aqueous cleavage of the Si-H bond of SiH(SiH3)2-H (a cluster model of silicon) by HF with HCl, extra explicit H2O: 3, etchant: 1 mol/L, preassociated, pathway: direct, no adduct; PBE0-D3(BJ)/SMD//B3LYP-D4 (remark: this method missed its lab check; the change with temperature is unreliable); log10(k_Eyring/s⁻¹) per bond at 80 °C with 1 mol/L pre-associated etchant: -2.3